Calculated properties

HSE03 predicts that Mg2HfZrO6 (P4/mmm) has a calculated bandgap energy of 1.81 eV.
LDA gives TiTaWSi6 (P2) a calculated bandgap energy of 0.00 eV.
PBE predicts that ordered GeZr0.5Ti0.5O3 (I4mm, tetragonal) has a calculated bandgap energy of 1.58 eV.
HSE06@PBE predicts that HfCaO2S (P4/mmm, tetragonal) (pressure: 3 GPa) has a calculated bandgap energy of 3.94 eV.
PBEsol predicts that ordered Ge0.25Si0.75 (P-4m2, tetragonal) has a calculated bandgap energy of 0.24 eV.
r2SCAN+rVV10 gives AuO2 (Cmcm, orthorhombic) a calculated bandgap energy of 0.00 eV.
HSE06 gives AlPS4 (I222, orthorhombic) ((001)-plane biaxial strain: +2.4%) a calculated bandgap energy of 3.49 eV.
HSE06 gives SnPb3Te4 (Pm-3m) a calculated bandgap energy of 0.21 eV.
RPBE predicts that CoPtAl2 (P4/mmm) has a calculated bandgap energy of 0.00 eV.
PBEsol predicts that HfSn3O8 (P-42m) has a calculated bandgap energy of 1.75 eV.
PBE predicts that ScGe (Cmcm, orthorhombic) ((100)-plane biaxial strain: -0.5%) has a calculated bandgap energy of 0.00 eV.
revTPSS predicts that ordered In0.75Al0.25Sb (Pmm2, orthorhombic) ((100)-plane biaxial strain: +1.5%) (remark: doubtful: the gap is so narrow that the bands may be crossed or inverted) has a calculated bandgap energy of 0.13 eV.
LDA predicts that face-centered cubic Cu (pressure: 9 GPa) has a calculated bandgap energy of 0.00 eV. Measurements on Cu (Fm-3m) at ambient pressure find a band gap of 0 eV (a metal, no gap).
LDA gives ordered Hg2SnS2.5Te0.5 (P3m1, trigonal) (pressure: 1 GPa) a calculated bandgap energy of 0.00 eV.
B3LYP predicts that HfTeF2 (P4/mmm, tetragonal) (ε_biax = +2% in the (001) plane, all other strains zero) has a calculated bandgap energy of 1.01 eV.
PBEsol0 gives InAl3P4 (Amm2) a calculated bandgap energy of 2.83 eV.
LDA (VWN) predicts that 2H-WSe2 has a calculated bandgap energy of 0.94 eV. Experimentally, WSe2 (P63/mmc) has a band gap of 1.16 eV (single crystal, indirect, photocurrent spectroscopy).
TPSS predicts that GaCsOS (Pmm2, orthorhombic) (keeping the CsGaOSe lattice) has a calculated bandgap energy of 0.00 eV.
PBE predicts that tetragonal WSi2 (ε_biax = -2.4% in the (001) plane, all other strains zero) has a calculated bandgap energy of 0.00 eV. Experiment gives WSi2 (hexagonal, P6222) a band gap of 0.4 eV (film, thermal gap from intrinsic region above 800 K, metastable phase, sheet resistivity vs temperature).
PBE0 gives Al2SbAs (P-4m2) (on the lattice of Ga2SbAs) a calculated bandgap energy of 1.97 eV.
PBE predicts that an ultrathin sheet of GeSSe (biaxially strained in plane by -3%) has a calculated bandgap energy of 0.00 eV.
r²SCAN predicts that an ultrathin sheet of Si3H (biaxially strained in plane by +2%) has a calculated bandgap energy of 1.06 eV.
r²SCAN predicts that ordered Cd0.5Hg0.5Te (Cm, monoclinic) has a calculated bandgap energy of 0.17 eV.
rev-vdW-DF2 gives BN (P-6m2, hexagonal) a calculated bandgap energy of 0.00 eV. In the lab, BN (hexagonal, P63/mmc) shows a band gap of 5.96 eV (indirect).